Calculated properties

β-Si3N4(0001) with 6.0 OH and 6.0 NH per nm², carrying the product of Mo(cht)(CO)3 → Mo(cht)(CO)2* + CO, reaction Mo(cht)(CO)2* + H2 → Mo(cht)(CO)2(H2) (which leaves the surface), 1.50 nm² cell, gas at 10 Pa by transition-state theory on ωB97M-V//r2SCAN+rVV10 (remark: not checked against measurements; the precursor's own reaction is doubtful; the slab has a lower form) => Arrhenius activation energy at 250 °C, relative to the adsorbed state 0.66 eV, log10[k(250 °C)/s⁻¹] for the adsorbed precursor state reacting 5.2, log10 of the back-reaction rate constant in s⁻¹ at 250 °C 7.3, Arrhenius activation energy for desorption of the gaseous product at 250 °C 0.63 eV, log10 of the desorption rate constant of the gaseous product in s⁻¹ at 250 °C 11.8, log10 of the reactive sticking coefficient at 250 °C -7.5
clean (100)-oriented TiN surface, (ethylcyclopentadienyl)(pyrrolyl)ruthenium adsorbed on a full inhibitor layer of acetylacetone (enol) (bound by Hacac → C5H7O2* + ½ H2; 3.4 per nm²), 1.78 nm² cell, gas at 10 Pa by transition-state theory on r2SCAN+rVV10 (remark: not checked against measurements; its electronic state is in doubt; with estimated vibrations) => log₁₀ of the equilibrium fractional surface coverage of the undissociated molecule at 250 °C, reactions excluded -9.3
bare Cu(111), reaction SiH2(NEt2)2 → C8H21N2Si* + H* (by C-H scission; SiH2(NEt2)2 = bis(diethylamino)silane) at a full inhibitor layer of aniline (bound by aniline → C6H6N* + ½ H2; 5.4 per nm²), less one molecule per cell,, 1.48 nm² cell by optB88-vdW//r2SCAN+rVV10 (remark: not checked against measurements) => transition-state energy relative to the separated reactants 1.66 eV, transition-state energy relative to the adsorbed state 2.46 eV, change in transition-state energy on inhibition, inhibited minus uninhibited, most favourable site on each surface 1.82 eV, reaction energy to the adsorbed products, relative to the separated reactants 1.23 eV
amorphous Al₂O₃ surface with an OH density of 7.2 nm⁻², reaction C5H7O2* + H2O → Hacac + OH* at a full inhibitor layer of acetylacetone (enol) (bound by Hacac + OH* → C5H7O2* + H2O; 3.6 per nm²), 1.11 nm² cell by r2SCAN+rVV10 (remark: this method missed its lab check on layers' densities and losses; one patch of a glass that a learned potential made; the slab has a lower form) => net reaction energy with reactants and products at infinite separation 0.29 eV
amorphous HfO₂ surface with an OH density of 6.7 nm⁻², reaction O-H* + Hf(NMe2)4 → O-Hf(NMe2)3* + HNMe2 (Hf(NMe2)4 = tetrakis(dimethylamido)hafnium) at a full inhibitor layer of FC6H4NH2 (bound by FC6H4NH2 + OH* → C6H5NF* + H2O; 3.3 per nm²), less one molecule per cell,, 1.19 nm² cell, gas at 10 Pa by transition-state theory on rev-vdW-DF2//r2SCAN+rVV10 (remark: not checked against measurements; one patch of a glass that a learned potential made; with estimated vibrations) => Arrhenius activation energy at 250 °C, relative to the adsorbed state 0.62 eV, log10[k(250 °C)/s⁻¹] for the adsorbed precursor state reacting 3.2, log10 of the back-reaction rate constant in s⁻¹ at 250 °C 7.2, log10 of the reactive sticking coefficient at 250 °C -8.2
pristine Pt(111), reaction Hf(NMe2)4 → C8H23HfN4* + H* (by C-H scission; Hf(NMe2)4 = tetrakis(dimethylamido)hafnium) at a full inhibitor layer of butanal (bound by butanal → C4H7O* + ½ H2; 5.4 per nm²), 1.67 nm² cell by rev-vdW-DF2//r2SCAN+rVV10 (remark: not checked against measurements; a product has no bond to the surface, and might desorb; the inhibitors move aside, over an unknown barrier; the reference layer relaxed to a lower form) => reaction energy to the adsorbed products, relative to the separated reactants 0.89 eV
amorphous SiO₂ surface with an OH density of 4.1 nm⁻², reaction Mo(MeCp)(CO)2(NO) → Mo(MeCp)(CO)(NO)* + CO (Mo(MeCp)(CO)2(NO) = dicarbonyl(methylcyclopentadienyl)(nitrosyl)molybdenum) at a full inhibitor layer of bis(dimethylamino)dimethylsilane (bound by SiMe2(NMe2)2 + H* → SiC4H12N* + C2H7N; 2.1 per nm²), 1.45 nm² cell by r2SCAN+rVV10 (remark: an unconfirmed saddle; one patch of a glass that a learned potential made; the slab has a lower form) => Bader charge of the reacting O atom at the transition state -1.46 e, Bader charge of the reacting Mo atom at the transition state 1.54 e, Bader charge of the reacting C atom at the transition state 1.10 e
pristine Ru(0001), reaction Ru(tmm)(CO)3 → C7H5O3Ru* + H* (by C-H scission; Ru(tmm)(CO)3 = tricarbonyl(trimethylenemethane)ruthenium) at a full inhibitor layer of (3-aminopropyl)triethoxysilane (bound by APTES → SiC9H22NO3* + ½ H2; 1.3 per nm²), 1.57 nm² cell, gas at 10 Pa by transition-state theory on r2SCAN+rVV10 (remark: not checked against measurements; with estimated vibrations) => Arrhenius activation energy at 250 °C, relative to the adsorbed state 0.26 eV, log10 of the first-order pre-exponential factor for reaction of the adsorbed species in s⁻¹ at 250 °C 12.5, log10[k(250 °C)/s⁻¹] for the adsorbed precursor state reacting 10.0, log10 of the back-reaction rate constant in s⁻¹ at 250 °C 5.6, log10 of the reactive sticking coefficient at 250 °C -2.8
bare W(110), reaction SiH2I2 → SiH2I* + I* at a full inhibitor layer of butanethiol (bound by BuSH → C4H9S* + ½ H2; 6.1 per nm²), less one molecule per cell,, 1.48 nm² cell by optB88-vdW//r2SCAN+rVV10 (remark: not checked against measurements; the inhibitors move aside, over an unknown barrier; the reference layer relaxed to a lower form; the top may be a constrained point on the way into the layer) => transition-state energy relative to the separated reactants -0.36 eV
wurtzite-type CoO(0001) surface with a bridging OH coverage of 5.7 nm⁻² (model of the native oxide of Co), reaction O-H* + Hf(NMe2)4 → O-Hf(NMe2)3* + HNMe2 (Hf(NMe2)4 = tetrakis(dimethylamido)hafnium) at a full inhibitor layer of bis(dimethylamino)dimethylsilane (bound by SiMe2(NMe2)2 + H* → SiC4H12N* + C2H7N; 2.8 per nm²), less one molecule per cell,, 1.40 nm² cell by optB88-vdW//r2SCAN+rVV10 (remark: not checked against measurements; from a constrained structure, not a true saddle; this method nearly closes the oxide's gap) => transition-state energy relative to the separated reactants -0.54 eV, transition-state energy relative to the adsorbed state 0.53 eV
pristine Mo(110), reaction MoO2Cl2 → MoOCl2* + O* at a full inhibitor layer of octylphosphonic acid (bound by OctPO3H2 → PC8H18O3* + ½ H2; 5.9 per nm²), 1.54 nm² cell, gas at 10 Pa by transition-state theory on optB88-vdW//r2SCAN+rVV10 (remark: not checked against measurements; a structure isn't fully relaxed; from a constrained structure, not a true saddle; the final products' energy is unknown; the inhibitors move aside, over an unknown barrier; with estimated vibrations) => log10 of the site-normalized net reaction rate in s⁻¹ at 250 °C, with competing channels neglected -39.8, log10 of the site-normalized net reaction rate in s⁻¹ at 400 °C, with competing channels neglected -31.2, log10 of the site-normalized net reaction rate in s⁻¹ at 550 °C, with competing channels neglected -25.7